DFT results

InSb₃Se₂STe₃, atomically thin sheet by revPBE (remark: doubtful: it includes the strain energy of another functional's geometry) → mixing energy relative to isostructural InSb₃Se₃Te₃ and InSb₃S₃Te₃ sheets 2.459 meV atom⁻¹